Computed values

According to DFT (PBE), the (010) surface of Pt2SeTe3 in Cm (8.0 Å film) (remark: doubtful: it includes the strain energy of another functional's geometry) has a γ_surf of 0.7 J m-2.

According to SevenNet-0 (machine-learned potential), phase III KNO3(11-20) surface (5.5-Å-thick slab) has a γ_surf of 0.2 J m-2.

At the EAM (force field) level, the (010) surface of CuAl2 in Cmmm (11.6 Å film) shows a γ_surf of 1.3 J m-2.

According to DFT (r2SCAN), CaEu(11-20) surface in P-6m2 (11.7-Å-thick slab) has a γ_surf of 0.5 J m-2.

According to DFT (LDA), alpha2-AlTi3(0001) surface (4.6-Å-thick slab) (remark: doubtful: it includes the strain energy of another functional's geometry) has a γ_surf of 2.1 J m-2.

According to DFT (r2SCAN), La3LuO6(010) surface in Cm (5.8-Å-thick slab) (remark: doubtful: the cell's symmetry or starting geometry may have kept it from a lower structure) has a γ_surf of 1.2 J m-2.

At the DFT (PBE) level, F4MgZn(100) surface in Cmmm (10.1-Å-thick slab) shows a γ_surf of 0.5 J m-2.

At the DFT (PBEsol) level, C2SiTi(10-10) surface in P6_3mc (14.0-Å-thick slab) (remark: doubtful: it includes the strain energy of another functional's geometry) shows a γ_surf of 2.1 J m-2.

According to PET-MAD-S 1.6 (machine-learned potential), GaO3Y(001) surface in C2/m (12.0-Å-thick slab) has a γ_surf of 1.7 J m-2.

According to EAM (force field), the (11-20) surface of CoAl3 in R-3m (5.6 Å film) has a γ_surf of 1.9 J m-2.

According to PBE+D4, wurtzite CdSe(10-10) surface (14.9-Å-thick slab) has a γ_surf of 0.4 J m-2.

According to PET-OMAD-S (machine-learned potential), the (10-10) surface of wurtzite ZnTe in P63mc (3.8 Å film) has a γ_surf of 0.3 J m-2. Experimentally, ZnTe (F-43m) has a surface energy of 0.56 J/m² ((110) face, fracture energy, fracture experiments).

According to DFT (PBEsol), BiCl4Tl(010) surface in Cmmm (20.2-Å-thick slab) has a γ_surf of 0.0 J m-2.

At the DFT (LDA) level, In2Zn(101) surface in I4/mcm (4.3-Å-thick slab) (remark: doubtful: it includes the strain energy of another functional's geometry) shows a γ_surf of 0.8 J m-2.

According to DFT (PBE), Bi2Pb2Te5(010) surface in Cm (9.5-Å-thick slab) (remark: doubtful: it includes the strain energy of another functional's geometry) has a γ_surf of 0.2 J m-2.

At the SevenNet-0 (machine-learned potential) level, B2 RuSi(110) surface (8.2-Å-thick slab) shows a γ_surf of 0.7 J m-2.